Computed values

Q: What does r²SCAN give for S on O's site next to interstitial H in α-quartz SiO2 in P3221 (charge +1) (remark: such values missed their lab check)?
A: The initial-state O 1s core-level binding-energy shift relative to the perfect crystal (single atom 3.4 Å from the defect center, lower value of the 2 inequivalent sites at that distance) is 0.72 eV, the O 1s BE shift vs. defect-free bulk in the initial-state approximation (single atom 3.4 Å from the defect centre, higher-valued of 2 environments at this distance) is 1.28 eV, the initial-state shift in O 1s core-electron binding energy (ΔCEBE) from its perfect-crystal value, for a single atom 3.5 Å from the defect center is 1.27 eV and the initial-state shift in O 1s core-electron binding energy (ΔCEBE) from its perfect-crystal value, for a single atom 3.6 Å from the defect center is 0.80 eV.